DFT results

[transition-state theory on rev-vdW-DF2//r2SCAN+rVV10] bare W(110), reaction [C2H5O]* + Ru(tmm)(CO)3 → [C2H5O]Ru(tmm)(CO)2* + CO (Ru(tmm)(CO)3 = tricarbonyl(trimethylenemethane)ruthenium) at a full inhibitor layer of ethanol (bound by EtOH → C2H5O* + ½ H2; 6.7 per nm²), 1.48 nm² cell, gas at 10 Pa (remark: not checked against measurements; from a constrained structure, not a true saddle; the final products' energy is unknown; with estimated vibrations): common logarithm of the net per-site reaction rate in s⁻¹ at 150 °C, competition from other reactions ignored = -63.0, common logarithm of the net per-site reaction rate in s⁻¹ at 250 °C, competition from other reactions ignored = -51.7, common logarithm of the net per-site reaction rate in s⁻¹ at 350 °C, competition from other reactions ignored = -43.9
[transition-state theory on rev-vdW-DF2//r2SCAN+rVV10] methylated amorphous SiO2 (a model of SiOCH), with 2.8 Si-CH3 and 1.4 OH per nm², reaction O-H* + Ru(EtCp)(NC4H4) → O-Ru(NC4H4)* + EtCpH (Ru(EtCp)(NC4H4) = (ethylcyclopentadienyl)(pyrrolyl)ruthenium), 1.45 nm² cell, gas at 10 Pa (remark: this method missed its lab check on sticking probabilities; a lower path may exist; one patch of a glass that a learned potential made; the slab may have a lower form): log10 of the surface reaction rate constant relative to the adsorbed state, k in s⁻¹, T = 250 °C = -9.5
[transition-state theory on optB88-vdW//r2SCAN+rVV10] amorphous HfO2 with 6.7 OH per nm², reaction Hf(NEtMe)4 → HfC12H32N4(H)* (in which the surface's O-H bond parts, with what it took from the surface in brackets; Hf(NEtMe)4 = tetrakis(ethylmethylamido)hafnium) at a full inhibitor layer of bis(dimethylamino)dimethylsilane (bound by SiMe2(NMe2)2 + H* → SiC4H12N* + C2H7N; 1.7 per nm²), less one molecule per cell,, 1.19 nm² cell, gas at 10 Pa (remark: not checked against measurements; a product has no bond to the surface, and might desorb; crowded by its periodic images; one patch of a glass that a learned potential made; the product can fall back, so it assumes a further step that takes 1 s; with estimated vibrations): common logarithm of the net per-site reaction rate in s⁻¹ at 150 °C, competition from other reactions ignored = -1.6, common logarithm of the net per-site reaction rate in s⁻¹ at 250 °C, competition from other reactions ignored = -1.8, common logarithm of the net per-site reaction rate in s⁻¹ at 350 °C, competition from other reactions ignored = -4.0
[r2SCAN+rVV10] pristine TiN(100), reaction SiMe2(C2H4CF3)(NMe2) → SiMe2(C2H4CF3)* + NMe2* (SiMe2(C2H4CF3)(NMe2) = (dimethylamino)dimethyl(3,3,3-trifluoropropyl)silane), 1.16 nm² cell: d_TS(Si–N) of the bond cleaved in the reaction = 1.98 Å, TS imaginary frequency (lower bound) = 98 1/cm
[r2SCAN+rVV10] bare Cu(111) surface, tricarbonyl(trimethylenemethane)ruthenium adsorbed on a full inhibitor layer of isopropanol (bound by iPrOH → C3H7O* + ½ H2; 3.4 per nm²), 1.48 nm² cell: shortest distance from the molecule's O to the surface's Cu = 3.18 Å, height of the precursor's Ru relative to the undisturbed layer's topmost non-H atom = 2.8 Å, q_Bader of the adsorbed molecule = -0.03 e
[transition-state theory on optB88-vdW//r2SCAN+rVV10] bare Ru(0001) surface, reaction C12H28NSi* → CH2* + C11H26NSi* at a full inhibitor layer of (dimethylamino)dimethyl(octyl)silane (bound by SiMe2(nOct)(NMe2) → SiC12H28N* + ½ H2; 1.9 per nm²), 1.57 nm² cell (remark: r2SCAN+rVV10 missed its lab check on layers' densities and losses; some of the layer's molecules broke further as it was packed; the products may lie far above their lowest places; the reference surface relaxed to a lower form; with estimated vibrations): log10 of the rate constant of the reverse reaction in s⁻¹ at 250 °C = 10.4